Simulation summary

PBE0-D3(BJ)/SMD//B3LYP-D4 predicts that the aqueous cleavage of the Ge-O bond of GeH2(GeH3)-OH (a cluster model of germanium) by acid hydrolysis with H3O⁺ (3 further explicit waters, etchant at 1 mol/L, associative path) (remark: this method missed its lab check; no saddle was found, so a constrained structure stands in for it) has a Gibbs free energy of the first transition state (Ge-O bond formation) relative to the separated reactants at 25 °C of 28.1 kJ mol⁻¹ and a ΔG(isolated reactants → transition state 2) for cleavage of the Ge–O bond at 25 °C of 25.6 kJ mol⁻¹.
LC-ωPBE-D3(BJ)/SMD//B3LYP-D4 gives the aqueous oxidation of the Si-Si bond of Si(OSiH3)(SiH3)(OH)-SiH3 (a cluster model of silicon with oxygen) by peracetic acid (3 further explicit waters, etchant at 1 mol/L, multistep oxidation) (remark: this method missed its lab check; no saddle was found, so a constrained structure stands in for it) a Gibbs free energy of the first transition state (Si-O bond formation) relative to the separated reactants at 25 °C of 77.4 kJ mol⁻¹.
ωB97M-V/SMD//B3LYP-D4 predicts that HF attack on the germanium model cluster Ge(GeH3)(OH)2-GeH3 with Ge–Ge bond rupture in aqueous solution (4 further explicit waters, etchant at 1 mol/L, associative path) (remark: this method missed its lab check; in ωB97M-V/SMD it lies below a neighboring minimum, so is no barrier from that side) has a Gibbs free energy of the first transition state (Ge-F bond formation and 2 H transfers) relative to the separated reactants at 25 °C of 50.7 kJ mol⁻¹ and a Gibbs energy ΔG of transition state 3 (hydrogen transfer step) with respect to infinitely separated reactants at 25 °C of 118.1 kJ mol⁻¹.
r2SCAN-D4/SMD//B3LYP-D4 predicts that H2PO4⁻-mediated Si–N bond breaking in the Si(NH2)F2-N(SiH3)2 cluster model of silicon nitride in water (3 further explicit waters, etchant at 1 mol/L, associative path) (remark: this method missed its lab check; no saddle was found, so a constrained structure stands in for it) has a Gibbs free energy of the first transition state (Si-O bond formation) relative to the separated reactants at 25 °C of 26.6 kJ mol⁻¹.
LC-ωPBE-D3(BJ)/SMD//B3LYP-D4 gives H3O⁺-assisted cleavage of the Si–O bond by H3PO4 in water for the Si(OH)3-OSi(OH)3 cluster model of SiO2 (3 further explicit waters, etchant at 1 mol/L, its parts already together, associative path) (remark: this method missed its lab check) a free energy of TS1 (Si–O formation with H transfer) relative to the isolated reactants at 25 °C of 68.6 kJ mol⁻¹, a G_rel of the intermediate (adduct, 25 °C, separated reactants as reference) of 36.8 kJ mol⁻¹, a G(TS2) − ΣG(isolated reactants) for Si–O bond breaking with 2 H transfers at 25 °C of 66.9 kJ mol⁻¹ and a ΔGPC relative to isolated reactants (T = 25 °C) of 36.0 kJ mol⁻¹.
ωB97M-V/C-PCM//B3LYP-D4 predicts that the aqueous-phase oxidation of Ga(OH)2(H2O)-AsH2 (a cluster representing GaAs) at the Ga-As bond by the HO2⁻ ion (3 further explicit waters, etchant at 1 mol/L, multistep oxidation) (remark: this method missed its lab check; probably too high, as this functional overestimates saddles with a long O-O bond; includes the metal's uptake of water; the metal may hold too few waters) has a ΔG_rel of the first saddle point vs. separated reactants, new As-O bond with O-O breaking, 25 °C of 42.6 kJ mol⁻¹.
DLPNO-CCSD(T)/CBS//B3LYP-D4 plus ωB97M-V/SMD solvation predicts that H2O2 oxidation of the Si-H bond in SiH2(NH2)-H, a cluster model of hydrogen-rich nitride or polysilazane, in water (3 further explicit waters, etchant at 1 mol/L, multistep oxidation) (remark: this method missed its lab check; no saddle was found, so a constrained structure stands in for it) has a Gibbs free energy of the first transition state (Si-O bond formation) relative to the separated reactants at 25 °C of 75.8 kJ mol⁻¹.
ωB97M-V/C-PCM//B3LYP-D4 predicts that the acidic hydrolysis of Ge(OH)3-OSiH3 (model cluster for the oxide of SiGe) at its Ge–O bond using H3O⁺ in aqueous medium (1 further explicit water, etchant at 1 mol/L, associative path) (remark: this method missed its lab check; in ωB97M-V/SMD it lies below a neighboring minimum, so is no barrier from that side; with so few waters the separated reactants lie too high, so the etchant seems too reactive) has a free energy of TS1 (Ge–O formation with H transfer) relative to the isolated reactants at 25 °C of 47.9 kJ mol⁻¹ and a relative Gibbs energy of TS2 (hydrogen transfer, 25 °C, separated reactants as zero) of 41.4 kJ mol⁻¹.